First-principles data

Within r2SCAN, Mn2Sb2O7 (manganese pyroantimonate) (space group Fd-3m) is found to have a ΔEf of -1.68 eV per atom.
PbBi2O6 (space group P42/mnm) was studied in r2SCAN, where its ΔEf equals -1.00 eV per atom.
Nb6Ni16Si7 (space group Fm-3m) was studied in r2SCAN, where its ΔEf equals -0.62 eV per atom.
Within r2SCAN+rVV10, Bi3AlS6 (space group Cmc21) is found to have a ΔEf of -0.62 eV per atom.
NbSiO4 (space group I41/amd) was studied in r2SCAN, where its ΔEf equals -2.81 eV per atom.
Within r2SCAN, CuTi6N4 (copper titanium nitride) (space group R-3m) is found to have a ΔEf of -1.42 eV per atom.
In2TeSe4 (space group I4/m) was studied in r2SCAN+rVV10, where its ΔEf equals -0.49 eV per atom.
Within r2SCAN+rVV10, Mg2HgCdSe4 (magnesium mercury cadmium selenide) (space group I-42m) is found to have a ΔEf of -0.96 eV per atom.
Within r2SCANh, CaMg2N2 (space group P-3m1) is found to have a ΔEf of -0.97 eV per atom.
Within r2SCAN, the Pr-Pt-Zn compound PrPt2Zn4 (space group P42/mnm) is found to have a ΔEf of -0.71 eV per atom.
the Zr-Zn compound Zr3Zn (space group I4/mmm) was studied in PBEsol, where its ΔEf equals -0.14 eV per atom.
Within r2SCAN, polar orthorhombic hafnium dioxide (space group Pca21) is found to have a ΔEf of -3.78 eV per atom. In the lab, HfO2 (phase not stated) shows a formation enthalpy of -1113 kJ/mol (298 K).
La4Ti3O12 (lanthanum titanium oxide) (space group R-3) was studied in HSE06, where its ΔEf equals -3.48 eV per atom.
Within HSE06, HoCrB4 (holmium chromium boride) (space group Pbam) is found to have a ΔEf of -0.67 eV per atom.
Within r2SCAN+rVV10, CuVP2Se6 (space group P1) is found to have a ΔEf of -0.38 eV per atom.
LiPa3O8 (lithium protactinium oxide) (space group Pm-3m) was studied in HSE06, where its ΔEf equals -3.60 eV per atom.